Computed values

Within HSE06 on r²SCAN+rVV10 geometries, polar o-HfO$_{2}$ with 6.25% of the cations replaced by La and 1.56% of the O sites left vacant as compensation (polar-phase (001) in-plane lattice, ε$_{∥}$ = +1%, this phase in its lowest-energy epitaxial orientation, single quasirandom Hf$_{30}$La$_{2}$O$_{63}$ supercell) (remark: not checked against measurements) is found to have a highest filled level relative to the polar Pca21 film's (aligned at the anions) of 0.00 eV and a lowest empty level relative to the polar Pca21 film's (aligned at the anions) of 0.04 eV. polar o-HfO$_{2}$ with 12.5% of the cations replaced by Al and 3.12% of the O sites left vacant as compensation (polar-phase (111) in-plane lattice, ε$_{∥}$ = 0%, this phase in its lowest-energy epitaxial orientation, single quasirandom Hf$_{28}$Al$_{4}$O$_{62}$ supercell) was studied in HSE06 on r²SCAN+rVV10 geometries (remark: not checked against measurements; a more distorted form of the stress-free polar phase is lower), where its highest filled level relative to the polar Pca21 film's (aligned at the anions) equals 0.00 eV and its lowest empty level relative to the polar Pca21 film's (aligned at the anions) equals 0.00 eV. charge-compensated Sc-doped tetragonal HfO$_{2}$ (P42/nmc) with Sc on 6.25% of cation sites and vacancies on 1.56% of O sites (polar-phase (111) in-plane lattice, ε$_{∥}$ = -1%, this phase in its lowest-energy epitaxial orientation, single quasirandom Hf$_{30}$Sc$_{2}$O$_{63}$ supercell) was studied in HSE06 on r²SCAN+rVV10 geometries (remark: not checked against measurements; the tetragonal cell is distorted, and is tetragonal only on average), where its highest filled level relative to the polar Pca21 film's (aligned at the anions) equals -0.07 eV and its lowest empty level relative to the polar Pca21 film's (aligned at the anions) equals 0.75 eV. Within HSE06 on r²SCAN+rVV10 geometries, polar o-HfO$_{2}$ with 6.25% of the cations replaced by Ca and 3.12% of the O sites left vacant as compensation (polar-phase (111) in-plane lattice, ε$_{∥}$ = +2%, this phase in its lowest-energy epitaxial orientation, single quasirandom Hf$_{30}$Ca$_{2}$O$_{62}$ supercell) (remark: not checked against measurements) is found to have a highest filled level relative to the polar Pca21 film's (aligned at the anions) of 0.00 eV and a lowest empty level relative to the polar Pca21 film's (aligned at the anions) of 0.00 eV. Within HSE06 on r²SCAN+rVV10 geometries, charge-compensated Ba-doped tetragonal Hf$_{0.5}$Zr$_{0.5}$O$_{2}$ (P42/nmc) with Ba on 6.25% of cation sites and vacancies on 3.12% of O sites (polar-phase (001) in-plane lattice, ε$_{∥}$ = +2%, this phase in its lowest-energy epitaxial orientation, single quasirandom Hf$_{15}$Zr$_{15}$Ba$_{2}$O$_{62}$ supercell) (remark: not checked against measurements; the tetragonal cell is distorted, and is tetragonal only on average) is found to have a highest filled level relative to the polar Pca21 film's (aligned at the anions) of -0.11 eV and a lowest empty level relative to the polar Pca21 film's (aligned at the anions) of 0.28 eV. Within HSE06 on r²SCAN+rVV10 geometries, Sc-doped antipolar orthorhombic Pbca HfO$_{2}$ with 12.5% Sc on the cation sites and 3.12% charge-compensating O vacancies on the O sites (polar-phase (001) in-plane lattice, ε$_{∥}$ = +2%, this phase in its lowest-energy epitaxial orientation, single quasirandom Hf$_{28}$Sc$_{4}$O$_{62}$ supercell) (remark: not checked against measurements) is found to have a highest filled level relative to the polar Pca21 film's (aligned at the anions) of -0.04 eV and a lowest empty level relative to the polar Pca21 film's (aligned at the anions) of -0.20 eV. polar orthorhombic (Pca21) ZrO2 with Sn on 6.25% of the cation sites (clamped to the polar phase's (111) plane at +2% biaxial strain, in its own lowest orientation, one quasi-random Zr30Sn2O64 cell) was studied in HSE06 on r²SCAN+rVV10 geometries (remark: not checked against measurements), where its highest filled level relative to the polar Pca21 film's (aligned at the anions) equals 0.00 eV and its lowest empty level relative to the polar Pca21 film's (aligned at the anions) equals 0.00 eV. O-deficient nonpolar orthorhombic HfO$_{2}$ (Pbcn) with uncompensated vacancies on 1.56% of the O sites (clamping: polar-phase (001) plane at 0% biaxial strain, orientation: lowest in energy for this phase, cell: Hf$_{32}$O$_{63}$) was studied in HSE06 on r²SCAN+rVV10 geometries (remark: not checked against measurements), where its highest filled level relative to the polar Pca21 film's (aligned at the anions) equals 0.08 eV and its lowest empty level relative to the polar Pca21 film's (aligned at the anions) equals 0.11 eV. Within HSE06 on r²SCAN+rVV10 geometries, antipolar orthorhombic (Pbca) ZrO2 with Ce on 12.5% of the cation sites (clamped to the polar phase's (111) plane at -2% biaxial strain, in its own lowest orientation, one quasi-random Zr28Ce4O64 cell) (remark: not checked against measurements) is found to have a highest filled level relative to the polar Pca21 film's (aligned at the anions) of -0.12 eV and a lowest empty level relative to the polar Pca21 film's (aligned at the anions) of -0.02 eV. Within HSE06 on r²SCAN+rVV10 geometries, polar orthorhombic (Pca21) Hf0.5Zr0.5O2 with Sr on 3.12% of the cation sites and compensating vacancies on 1.56% of the O sites (clamped to the polar phase's (001) plane at +2% biaxial strain, in its own lowest orientation, one quasi-random Zr16Hf15SrO63 cell) (remark: not checked against measurements) is found to have a highest filled level relative to the polar Pca21 film's (aligned at the anions) of -0.06 eV and a lowest empty level relative to the polar Pca21 film's (aligned at the anions) of 0.09 eV. antipolar o-Hf$_{0.5}$Zr$_{0.5}$O$_{2}$ (Pbca) with uncompensated V_O on 3.12% of O sites (polar-phase (111) in-plane lattice, ε$_{∥}$ = +2%, this phase in its lowest-energy epitaxial orientation, single quasirandom Hf$_{16}$Zr$_{16}$O$_{62}$ supercell) was studied in HSE06 on r²SCAN+rVV10 geometries (remark: not checked against measurements), where its highest filled level relative to the polar Pca21 film's (aligned at the anions) equals -0.08 eV and its lowest empty level relative to the polar Pca21 film's (aligned at the anions) equals 0.03 eV. Within HSE06 on r²SCAN+rVV10 geometries, polar orthorhombic (Pca21) HfO2 with Nd on 6.25% of the cation sites and compensating vacancies on 1.56% of the O sites (clamped to the polar phase's (111) plane at -2% biaxial strain, in its own lowest orientation, one quasi-random Hf30Nd2O63 cell) (remark: not checked against measurements; 4f levels left out) is found to have a highest filled level relative to the polar Pca21 film's (aligned at the anions) of -0.01 eV and a lowest empty level relative to the polar Pca21 film's (aligned at the anions) of 0.01 eV. Within HSE06 on r²SCAN+rVV10 geometries, tetragonal ZrO$_{2}$:Ti (P42/nmc, Ti at 12.5% of cations) (polar-phase (111) in-plane lattice, ε$_{∥}$ = +2%, this phase in its lowest-energy epitaxial orientation, single quasirandom Zr$_{28}$Ti$_{4}$O$_{64}$ supercell) (remark: not checked against measurements; the polar phase is strongly distorted; the tetragonal cell is distorted, and is tetragonal only on average) is found to have a highest filled level relative to the polar Pca21 film's (aligned at the anions) of -0.04 eV and a lowest empty level relative to the polar Pca21 film's (aligned at the anions) of 0.03 eV. monoclinic P21/c Hf$_{0.5}$Zr$_{0.5}$O$_{2}$ doped with 6.25% Sn on the cation sites (polar-phase (001) in-plane lattice, ε$_{∥}$ = 0%, this phase in its lowest-energy epitaxial orientation, single quasirandom Hf$_{15}$Zr$_{15}$Sn$_{2}$O$_{64}$ supercell) was studied in HSE06 on r²SCAN+rVV10 geometries (remark: not checked against measurements), where its highest filled level relative to the polar Pca21 film's (aligned at the anions) equals -0.06 eV and its lowest empty level relative to the polar Pca21 film's (aligned at the anions) equals -0.19 eV. monoclinic (P21/c) ZrO2 with Lu on 6.25% of the cation sites and compensating vacancies on 1.56% of the O sites (clamped to the polar phase's (111) plane at +2% biaxial strain, in its own lowest orientation, one quasi-random Zr30Lu2O63 cell) was studied in HSE06 on r²SCAN+rVV10 geometries (remark: not checked against measurements), where its highest filled level relative to the polar Pca21 film's (aligned at the anions) equals -0.22 eV and its lowest empty level relative to the polar Pca21 film's (aligned at the anions) equals -0.09 eV. polar o-Hf$_{0.5}$Zr$_{0.5}$O$_{2}$ with 3.12% of the cations replaced by Zn and 1.56% of the O sites left vacant as compensation (polar-phase (111) in-plane lattice, ε$_{∥}$ = -2%, this phase in its lowest-energy epitaxial orientation, single quasirandom Zr$_{16}$Hf$_{15}$ZnO$_{63}$ supercell) was studied in HSE06 on r²SCAN+rVV10 geometries (remark: not checked against measurements), where its highest filled level relative to the polar Pca21 film's (aligned at the anions) equals 0.00 eV and its lowest empty level relative to the polar Pca21 film's (aligned at the anions) equals 0.00 eV. Within HSE06 on r²SCAN+rVV10 geometries, antipolar orthorhombic (Pbca) Hf0.5Zr0.5O2 with Lu on 6.25% of the cation sites and compensating vacancies on 1.56% of the O sites (clamped to the polar phase's (001) plane at -2% biaxial strain, in its own lowest orientation, one quasi-random Hf15Zr15Lu2O63 cell) (remark: not checked against measurements) is found to have a highest filled level relative to the polar Pca21 film's (aligned at the anions) of -0.15 eV and a lowest empty level relative to the polar Pca21 film's (aligned at the anions) of -0.01 eV. Within HSE06 on r²SCAN+rVV10 geometries, polar o-ZrO$_{2}$ with 3.12% of the cations replaced by Zn and 1.56% of the O sites left vacant as compensation (polar-phase (001) in-plane lattice, ε$_{∥}$ = 0%, this phase in its lowest-energy epitaxial orientation, single quasirandom Zr$_{31}$ZnO$_{63}$ supercell) (remark: not checked against measurements) is found to have a highest filled level relative to the polar Pca21 film's (aligned at the anions) of 0.00 eV and a lowest empty level relative to the polar Pca21 film's (aligned at the anions) of 0.00 eV. Within HSE06 on r²SCAN+rVV10 geometries, ZrO$_{2}$, polar orthorhombic Pca21 structure, O sublattice 1.56% vacant with no charge compensation (clamping: polar-phase (111) plane at +2% biaxial strain, orientation: lowest in energy for this phase, cell: Zr$_{32}$O$_{63}$) (remark: not checked against measurements) is found to have a highest filled level relative to the polar Pca21 film's (aligned at the anions) of 0.01 eV and a lowest empty level relative to the polar Pca21 film's (aligned at the anions) of 0.00 eV.